DFT results

DFT (PBEsol) gives Zr<sub>3</sub>Ti<sub>3</sub>CoSe<sub>2</sub> in P-62m a density of states within about 0.4 eV of the Fermi level of 0.828 states/eV per atom, a shear modulus (Hill average) of 80.06 GPa, a Young's modulus (Hill average) of 202.9 GPa, an elastic constant C11 of 235.8 GPa, an elastic constant C12 of 88.66 GPa and an elastic constant C13 of 106.1 GPa. DFT (r2SCAN) predicts that neutral V<sub>Cd</sub> (site 3 of 3) in ordered Mg<sub>0.25</sub>Cd<sub>0.75</sub>S<sub>0.75</sub>Se<sub>0.25</sub> in P3m1 (32-atom cell, from the pure elements) has a formation energy of 4.0 eV.